DFT results

O_i near the SiO2/4H-SiC(11-20) interface, 7.4 Å into 4H-SiC from interface 2, bonded to 1 C + 1 Si at charge 0 and to 4 Si at charge -2 | HSE06 (remark: one site in one model; shallow levels aren't counted) | trap charge state in equilibrium with EF at Ev of 4H-SiC 0.00 e | q at EF = E_CBM (4H-SiC) -2 e